DFT results

[HISS] ferroelectric orthorhombic hafnium oxide, lanthanum-on-hafnium substitution (LaHf), M_tot = 1 μ_B at q = 0, M_tot = 0 μ_B at q = -1 (remark: the same atoms are lower as another defect; such values missed their lab check): vertical emission energy if radiative (electron capture at charge 0) = 4.06 eV, vertical photoionization energy (hole release from charge 0) = 2.90 eV
[HSE] silicon-I, tellurium-oxygen pair (Te_Si–O_i), M_tot = 0 μ_B at q = +2, M_tot = 1 μ_B at q = +1 (remark: such energies were too low in their lab check): vertical emission energy if radiative (electron capture at charge +2) = 0.34 eV, vertical photoionization energy (electron release from charge +1) = 0.40 eV, vertical emission energy if radiative (hole capture at charge +1) = 0.74 eV, vertical photoionization energy (hole release from charge +2) = 0.80 eV